{"compound": "HfS2 (P-3m1) with 2.08% of the Hf sites occupied by Nb (3.1×10²⁰ cm⁻³)", "system": "bulk layered crystal, periodic array of neutral dopants, at the undoped r2SCAN+rVV10 lattice, site symmetry 2/m, no spin-orbit coupling", "method": "LAK on r2SCAN+rVV10 geometries", "remark": "not checked against measurements; another form is close in energy, and other methods may prefer it", "calculated band center of the lowest spin-majority impurity band in the band gap, measured from the valence band maximum [eV]": 0.76, "calculated minimum energy of the lowest spin-majority impurity band in the band gap, measured from the valence band maximum [eV]": 0.68, "calculated E_IB,top − E_VBM for the lowest majority-spin in-gap impurity band [eV]": 0.80, "electron occupancy of the lowest spin-up (majority) impurity band in the gap [%]": 100, "percentage of the lowest majority-spin impurity band in the gap residing on Nb [%]": 62, "share on Nb's neighbours of the lowest majority-spin impurity band in the gap [%]": 18}
{"compound": "HfS2 (P-3m1) with 4.17% of the Hf sites occupied by Nb (6.2×10²⁰ cm⁻³)", "system": "bulk layered crystal, periodic array of neutral dopants, at the undoped r2SCAN+rVV10 lattice, site symmetry 2/m, no spin-orbit coupling", "method": "TASK on r2SCAN+rVV10 geometries", "remark": "not checked against measurements; another form is close in energy, and other methods may prefer it", "calculated band center of the lowest spin-majority impurity band in the band gap, measured from the valence band maximum [eV]": 1.00, "calculated minimum energy of the lowest spin-majority impurity band in the band gap, measured from the valence band maximum [eV]": 0.95, "calculated E_IB,top − E_VBM for the lowest majority-spin in-gap impurity band [eV]": 1.03, "electron occupancy of the lowest spin-up (majority) impurity band in the gap [%]": 100, "percentage of the lowest majority-spin impurity band in the gap residing on Nb [%]": 62, "share on Nb's neighbours of the lowest majority-spin impurity band in the gap [%]": 17}
{"compound": "Tl-doped diamond (Fd-3m) with [Tl] = 2.8×10²¹ cm⁻³ (1.56 at.% on C sites)", "system": "neutral dopants in a periodic supercell, undoped r2SCAN lattice parameters, without SOC", "method": "r²SCAN", "remark": "not checked against measurements; the valence band edge is ill-defined", "calculated band center of the lowest spin-majority impurity band in the band gap, measured from the valence band maximum [eV]": 0.41, "calculated minimum energy of the lowest spin-majority impurity band in the band gap, measured from the valence band maximum [eV]": 0.17, "calculated E_IB,top − E_VBM for the lowest majority-spin in-gap impurity band [eV]": 1.20, "electron occupancy of the lowest spin-up (majority) impurity band in the gap [%]": 100, "percentage of the lowest majority-spin impurity band in the gap residing on Tl [%]": 27, "share on Tl's neighbours of the lowest majority-spin impurity band in the gap [%]": 38}
{"compound": "3C-SiC:O (F-43m, [O] = 3.0×10²¹ cm⁻³, 6.25% of Si sites)", "system": "periodic neutral dopants on C_2v sites, pristine r2SCAN cell, no SOC", "method": "r²SCAN", "remark": "not checked against measurements", "calculated band center of the lowest spin-majority impurity band in the band gap, measured from the valence band maximum [eV]": 0.04, "calculated minimum energy of the lowest spin-majority impurity band in the band gap, measured from the valence band maximum [eV]": -0.22, "calculated E_IB,top − E_VBM for the lowest majority-spin in-gap impurity band [eV]": 0.24, "electron occupancy of the lowest spin-up (majority) impurity band in the gap [%]": 100, "percentage of the lowest majority-spin impurity band in the gap residing on O [%]": 15, "share on O's neighbours of the lowest majority-spin impurity band in the gap [%]": 40}